Computed values

Compound & Theory & CBM of the top layer relative to the bottom layer [eV] \\
\hline
Mo$_{x}$W$_{1-x}$Se$_{2}$ (x = 0.75)/BiITe vdW heterojunction & r2SCAN+rVV10 with HSE06 band edges & 0.982 \\